Calculated properties

LAK on r2SCAN geometries predicts that an In atom (bonded to 5 O; 3.86 Å from the defect) at interstitial H (charge -1; as a hydroxyl; nearest metals Ga at 2.4 Å, Zn at 2.5 Å, In at 3.1 Å, Ga at 3.4 Å and Zn at 3.6 Å) in reduced-density amorphous InGaZnO4 (ρ = 5.53 g cm⁻³) (remark: such values missed their lab check, which had only other elements; a learned potential made the glass; metals trap two of the electrons, and in HSE06 such forms are almost never as stable as charge +1; includes a lasting rearrangement of the glass) has a quadrupole coupling C_Q of ¹¹⁵In of -247 MHz. r2SCAN-D4/SMD//B3LYP-D4 with 12 explicit outer waters predicts that the acid dissociation [Ge(H3SiO4)(OH)4]⁻ ⇌ [Ge(H2SiO4)(OH)4]²⁻ + H⁺ in aqueous solution (ligand, in any protonation state: silicate) (remark: the same calculation in ωB97M-V/SMD missed its lab check; the method's mean absolute error on like measurements is 2.6 log units) has a pKa at 25 °C of 8.1. HSE06 gives molecular N2 at an interstitial site in a-In-Ga-O (In:Ga atomic ratio 1:5) (vs. gas-phase N2, Fermi level set to the CB edge) (remark: a learned potential made the glass; not checked against measurements; without dispersion) a standard deviation over sites beside voids of the formation energy (charge 0) of 0.37 eV. harmonic transition-state theory on optB88-vdW//rev-vdW-DF2 gives the formation of COOH* and H* from HCOOH* on the Ru(0001) slab with EtCp preadsorbed at a surface density of 1.9 nm⁻² (cell cross-section 1.59 nm^2) (remark: the same calculation in rev-vdW-DF2 missed its lab check on clean surfaces' barriers; any barrier to entering the layer is left out) a log10 of the reaction probability per collision from the gas (300 °C, if the layer doesn't block it) of -0.3. rev-vdW-DF2//r2SCAN+rVV10 gives the etch step (*N)2(*NH)SiF + H2(g) → (*N)2SiHF···*NH2 (H2 adding across the Si-N back bond (to *NH)) on β-Si3N4(0001) with 6.0 NH2 and 6.0 NH per nm² (1.50 nm² cell) (remark: r2SCAN+rVV10 missed its lab check on barriers) an activation barrier (from the adsorbed state) of 2.62 eV, a transition-state energy (relative to the separated reactants) of 2.59 eV and a reverse barrier of 0.89 eV. PBE0-D3(BJ) gives the gas-phase reaction Sn(triaz)2 → Sn(triaz) + triaz (triaz: 1,3-diisopropyltriazenido) (remark: not checked against measurements) a bond dissociation enthalpy at 298 K of 273.4 kJ/mol and a reaction entropy at 298 K and 1 bar of 230 J/(mol K). HISS gives a gold atom occupying a silicon lattice site (AuSi) in 4H-SiC (at the h site of Si, total magnetic moment 2 μ_B for q = +1 and 3 μ_B for q = 0) (remark: such values missed their lab check) an emission width at 0 K (electron capture at charge +1) of 0.34 eV. RPBE//r2SCAN+rVV10 predicts that α-MoO3(010) following HF adsorption on the bare surface to θ = 3.1 nm⁻² (1.29 nm^2 surface supercell) (remark: the slab may be too thin) has a shift of the vacuum level from the unmodified surface (against the potential deep in the slab) of 0.04 eV.